Computed values

Compound  Space group  System  Theory  Result
CrSi2  Fddd, No. 70  (0 1 0) surface plane, 9.5 Å thick film  DFT-r2SCAN  mean distance to the nearest neighbour 2.419 Å; distance between the film's outermost nuclei 8.954 Å; shortest distance between two atoms 2.360 Å
Fe2TlS2  I4/mmm, No. 139  (1 0 0) surface plane, 3.6 Å thick film  DFT-PBEsol  mean distance to the nearest neighbour 2.271 Å; distance between the film's outermost nuclei 2.663 Å; shortest distance between two atoms 2.099 Å
MgHfPtZn  F-43m, No. 216  (1 1 0) surface plane, 6.8 Å thick film  DFT-r2SCAN  mean distance to the nearest neighbour 2.697 Å; distance between the film's outermost nuclei 5.126 Å; shortest distance between two atoms 2.578 Å
NbCo  P63/mmc, No. 194  (10-10) surface plane, 8.6 Å thick film  DFT-PBEsol  mean distance to the nearest neighbour 2.410 Å; distance between the film's outermost nuclei 7.146 Å; shortest distance between two atoms 2.152 Å
Ti3Ru  Cmcm, No. 63  (0 1 0) surface plane, 17.7 Å thick film  DFT-r2SCAN  mean distance to the nearest neighbour 2.618 Å; distance between the film's outermost nuclei 15.48 Å; shortest distance between two atoms 2.554 Å
KTaO3  R-3, No. 148  (11-20) surface plane, 8.1 Å thick film  DFT-HSE06  mean distance to the nearest neighbour 2.057 Å; distance between the film's outermost nuclei 7.977 Å; shortest distance between two atoms 1.782 Å
Sr2Ag6In  P-3m1, No. 164  (11-20) surface plane, 12.3 Å thick film  DFT-r2SCAN  mean distance to the nearest neighbour 2.895 Å; distance between the film's outermost nuclei 11.89 Å; shortest distance between two atoms 2.753 Å
TlCdInBr6  P312, No. 149  (11-20) surface plane, 14.0 Å thick film  DFT-HSE06  mean distance to the nearest neighbour 2.708 Å; distance between the film's outermost nuclei 13.98 Å; shortest distance between two atoms 2.530 Å
Ta3B2  P4/mbm, No. 127  (1 0 1) surface plane, 5.8 Å thick film  DFT-r2SCAN  mean distance to the nearest neighbour 2.157 Å; distance between the film's outermost nuclei 4.989 Å; shortest distance between two atoms 1.804 Å
Hf5CoZn4  P4/mmm  (110) surface, 4.6 Å film  DFT-r2SCAN  mean distance to the nearest neighbour 2.676 Å; distance between the film's outermost nuclei 2.611 Å; shortest distance between two atoms 2.437 Å
TiCoAl2  -  (11-20) film, ~8 Å thick, indexed on the ordered crystal's axes, outermost Al replaced by Ga  DFT-PBEsol  mean distance to the nearest neighbour 2.470 Å; height between the outermost atoms 7.017 Å; distance from a replaced site to the nearest atom of the rest of the film 2.449 Å
Ta3Mo5  I4/mmm, No. 139  (1 0 0) surface plane, 9.0 Å thick film  DFT-r2SCAN  mean distance to the nearest neighbour 2.691 Å; distance between the film's outermost nuclei 6.743 Å; shortest distance between two atoms 2.618 Å